Crystal, Symmetry, Case, Functional, Remark, Result
electron-impact cracking of TaCl3Br gas to TaCl3⁺ + Br + 2e⁻, -, -, B2GP-PLYP-D3(BJ)//ωB97X-D3(BJ), not checked against measurements, thermodynamic threshold (T = 0 K) 11.28 eV
a free-standing (010) film of 6 cation layers cut from polar orthorhombic (Pca21) ZrO2, -, "polar axis c, with 2 NH3 taken up on each face per 27 Å² cell", r²SCAN+rVV10, not checked against measurements; sensitive to the arrangement of H, "abs. face-to-face vacuum-level offset 0.00 eV; change in ionization potential relative to the bare film (from the bulk VBM, averaged over both surfaces) -2.32 eV"
gas-phase dissociative electron attachment e⁻ + Si(allyl)Me3 → Si(allyl)Me2⁻ (rearranged) + CH3, -, -, ωB97M-V//ωB97X-D3(BJ), not checked against measurements, thermodynamic threshold (T = 0 K) 2.90 eV
Si0.5Ge0.5(100)-(2×1) with the dangling bond of every dimer atom saturated by one H, -, "Cl atom (in ClOS; bonded to S) of reacted SOCl2 (split into ClOS (on Si) and Cl (on Ge)), coverage 0.82 per nm²", PBEsol ΔSCF on r²SCAN+rVV10 geometries, "its lab check passed, but had no case like this; one random arrangement of the alloy; other products may be lower; less sure, as electrons probably drifted into a level that the hole pulls down", "EB(Cl 2p3/2) (adsorbate-free surface E_vac = 0, calibrated to one experimental line) 204.23 eV"
P segregated at the fcc Rh Σ5 (210)[001] symmetric tilt GB, -, "interstitial, 6.19 solute atoms per nm²", PBEsol + Landauer transport, the same calculation in r2SCAN missed its lab check on pure metals' clean boundaries; may not be converged, change in specific resistance relative to the clean grain boundary 0.201 fΩ m²; RA 0.518 fΩ m²; average reflection probability R 54.8 %; Landauer conductance divided by cross-sectional area 1.058 ×10¹⁵ S/m²
aqueous process that converts HF + Ga(OH)2(OGaF(OH)(H2O))(H2O) to GaF2(OH)(H2O) + Ga(OH)3(H2O), -, "undissociated molecules at 1 mol/L in pure water, no explicit solvent", ωB97M-V/SMD//B3LYP-D4, checked against only a few measurements; the continuum hydrates HF too weakly, ΔrG(25 °C) -0.5 kJ/mol; change in electronic energy on reaction 15.4 kJ/mol
"(2×2)-O/Ru(0001) (0.25 ML, hcp hollow)", -, "surface Ru atom (bonded to 9 Ru, and to O and C of the adsorbate; 1.2 Å below the adsorbate-free surface's top heavy atom; one of 2 alike) beside reacted W(CO)6 (split into C5O5W (on Ru) and CO (on Ru)), coverage 0.99 per nm²", PBEsol ΔSCF on r²SCAN+rVV10 geometries, "its lab check passed, but had no case like this; other products may be lower", "Ru 3d5/2 BE (vs. EF, one-point calibration to experiment) 279.85 eV; Ru 3d5/2 binding energy shift relative to the substrate peak -0.14 eV"
short-circuited SrRuO3/PbTiO3/SrRuO3 (001) capacitor with a tetragonal P4mm film and SrO-terminated electrodes, -, "17 cation planes thick, ending in TiO2, cubic perovskite SrRuO3 strained to fit the film, abrupt single-domain model, with Hf in place of all the outermost cations at its top interface, polarized away from the top interface", PBEsol on r²SCAN+rVV10 geometries, "the same calculation in HSE06 missed its lab check; sensitive to spin; carriers spilled into the film in r2SCAN+rVV10, so barriers and fields reflect a pinned band edge, not the interface", electron SBH at the interface on the tail side of the polarization vector 0.76 eV; electron barrier Φe at the interface with positive bound polarization charge -0.34 eV; hole SBH at the interface on the tail side of the polarization vector 0.86 eV; hole barrier Φh at the interface with positive bound polarization charge 1.97 eV
TiN(100) (clean surface), -, "trimethoxy(phenyl)silane adsorbed, 1.16 nm² cell", rev-vdW-DF2//r²SCAN+rVV10, not checked against measurements; crowded by its periodic images, "adsorption energy for molecular (undissociated) adsorption, negative if favourable -2.04 eV"
low-density a-InGaZnO4 (ρ = 4.75 g/cm³), -, "In atom (bonded to 5 O at 2.12 to 2.24 Å), defect-free, quenched sample 7", r²SCAN with semicore states, "such values missed their lab check, which had only other elements; a learned potential made the glass", ¹¹⁵In NQCC (C_Q) -169 MHz
"aqueous conversion of [Ba(C4H4O6)(H2O)7] (distorted bicapped square antiprismatic, singlet, ligand bound by 2 alcohol OH and 1 carboxyl O, protonated at coordinated alcohol O ×2) to [Ba(C4H4O6)(H2O)5] (dodecahedral, singlet, ligand bound by 2 alcohol OH and 1 carboxyl O, protonated at coordinated alcohol O ×2)", -, "balanced by liquid water; ligand, in any protonation state: L-tartrate", PBE0-D3(BJ)/SMD//B3LYP-D4 with no outer waters, not checked against measurements, change in standard Gibbs free energy at 25 °C -22.3 kJ/mol
intermetallic CaPdCd2, "Pnma, no. 62", "r2SCAN structure, axes c < a < b", PBEsol + Boltzmann transport with a constant mean free path, the same calculation in r2SCAN missed its lab check; the mean Hall coefficient's sign depends on the scattering that is assumed, "ordinary RH (B ∥ a, B → 0, 295 K) -0.068 ×10⁻¹⁰ m³/C; ordinary RH at 295 K (H ∥ b, low-field limit, negative if electron-like) -1.03 ×10⁻¹⁰ m³/C; ordinary Hall coefficient R0 in the low-field limit (T = 295 K, H ∥ c, negative for electrons) 3.91 ×10⁻¹⁰ m³/C; ordinary Hall coefficient R0 in the weak-field limit at 295 K, averaged over directions (negative for electron-like carriers) 0.937 ×10⁻¹⁰ m³/C"
amorphous In-Ga-Zn oxide (In:Ga:Zn = 10:1:1), -, "O atom (bonded to 4 In; to 3 In without the defect; 3.73 Å from the defect) at an O vacancy (charge 0; the missing O was bonded to 3 In; nearest metals In at 1.8 Å, In at 1.8 Å, In at 3.0 Å, In at 3.2 Å and In at 3.5 Å)", HSE06 on r²SCAN geometries, such values missed their lab check; a learned potential made the glass, ¹⁷O quadrupole coupling C_Q (eQV_zz/h) -2.51 MHz
amorphous Al2O3 with 7.2 OH per nm², -, "reaction CF3COOH → C2O2F3* + H*, 1.11 nm² cell, gas at 10 Pa", transition-state theory on optB88-vdW//r²SCAN+rVV10, r2SCAN+rVV10 missed its lab check on sticking probabilities; no saddle was found; one patch of a glass that a learned potential made; the slab has a lower form, "lg(rf / s⁻¹) per site, reverse reaction excluded, T = 250 °C 4.3"
polar orthorhombic (Pca21) ZrO2 with Sr on 3.12% of the cation sites and compensating vacancies on 1.56% of the O sites, -, "(111) film at -2% biaxial strain, one quasi-random Zr31SrO63 cell, single domain, axis 1 the long one and 3 along the polarization as counted from fluorite", r²SCAN+rVV10, not checked against measurements, "effective piezoelectric coefficient d33,f of a clamped film along the film normal -4.67 pm/V"
bare Pnma-NiSi(010) (shortest cell edge along b), -, "Si atom (bonded to 2 H and N, and to Ni of the surface) of intact adsorbed trisilylamine, coverage 0.89 per nm²", RPBE ΔSCF on r²SCAN+rVV10 geometries, "its lab check passed, but had no case like this; the thin slab distorts; the surface is metastable, as it has a lower form; partly dissociated, with a bond stretched by over 18%; at best metastable, as a reacted form is lower", "Si 2p3/2 BE (vs. EF, one-point calibration to experiment) 100.63 eV; Si 2p3/2 binding energy shift relative to the substrate peak 0.95 eV"
the gas-phase reaction Ag(guan) → Ag + guan, -, "guan: N,N'-diisopropyl-2-dimethylamidoguanidinato", ωB97M(2)//PBE0-D3(BJ), not checked against measurements, ΔH_diss(298 K) of the bond 199.9 kJ/mol
"cubic rocksalt (B1) GaN with calcium and hafnium substituting 4.17% and 4.17% of the cations, respectively", -, "stress-free, one quasi-random Ga44Ca2Hf2N48 cell", DFT (PBEsol), the same calculation in r2SCAN+rVV10 missed its lab check, energy referenced to the wurtzite polymorph 704.0 meV per formula unit
amorphous In-Ga-Zn oxide (In:Ga:Zn = 2:1:1), -, "Zn atom (bonded to 4 O at 1.93 to 2.03 Å), defect-free, quenched sample 1", LAK on r²SCAN geometries, such values missed their lab check; a learned potential made the glass, zinc-67 quadrupolar coupling C_Q -15.8 MHz
gaseous Ni(SiHCl2)Cp, -, -, PBE0-D3(BJ)//ωB97X-D3(BJ), a ground state's spin is unsure, singlet–triplet gap (ET − ES) -2.3 kJ/mol
BN, F-43m, "shifted antiphase boundary on (110), after sliding sideways from the ideal structure, repeated every 30 Å", TASK on r²SCAN geometries, not checked against measurements, calculated narrowing of the energy gap Eg 0.080 eV; VBM shift relative to the perfect crystal 0.024 eV; conduction band minimum relative to that of the pristine bulk -0.057 eV
the aqueous oxidation of the Si-Ge bond of SiH3-GeH3 (a cluster model of SiGe) by peracetic acid, -, "3 further explicit waters, etchant at 1 mol/L, one-step oxidation", ωB97M-V/SMD//B3LYP-D4, this method missed its lab check; the change with temperature is unreliable; ωB97M-V's barriers for Ge and SiGe are far above those from measured etch rates, Gibbs free energy barrier at 80 °C (largest rise from the reactants or any preceding minimum) 124.2 kJ/mol; log10 of the reaction rate per bond in 1/s from the Eyring equation at 80 °C with 1 M etchant -5.5
antifluorite Rh2As, -, r2SCAN structure, HSE06 + Boltzmann transport with a constant mean free path, the same calculation in r2SCAN missed its lab check, "295 K ordinary Hall coeff. (low field, − for electrons, + for holes) 2.74 ×10⁻¹⁰ m³/C"
ZB gallium arsenide, -, "Ni at an interstitial site, neutral, 1e20 defects/cm³", r²SCAN + T-matrix and Boltzmann transport, this method missed its lab check, phonon thermal conductivity at 300 K including only the defect's force-constant perturbation and not its mass 29.0 W/m-K